{"compound": "ZB gallium(III) arsenide", "method": "PET-OMAD-S (machine-learned potential)", "Vickers hardness (empirical estimate) [GPa]": 5.676, "longitudinal speed of sound in a polycrystal [km/s]": 4.639, "transverse speed of sound in a polycrystal [km/s]": 2.666, "elastic Debye temperature [K]": 311.3, "experiment": "Vickers hardness = 7.5 GPa (sphalerite, 50 g load), longitudinal speed of sound = 5.2 km/s (cubic), transverse speed of sound = 3.35 km/s (single crystal, 300 K, piezoelectrically active shear mode), Debye temperature = 344 K (cubic)"}
{"compound": "titanium nickel silicide TiNiSi2", "space_group": "P4/mmm", "system": "under biaxial strain of -3% in the (001) plane", "method": "r²SCAN", "volume [Å³ per atom]": 12}